Formula, Case, Functional, Remark, Stable charge state q at E_F = E_V (amorphous In2O3) [e], Defect charge state with the Fermi level at the conduction band edge of amorphous In2O3 [e]
"Sn replacing In, plus added F, near the interface of an amorphous HfO2 layer on amorphous In2O3", 3.0 Å into the amorphous In2O3 from interface 1, r²SCAN, one site in one model; shallow levels aren't counted, 1, 0.00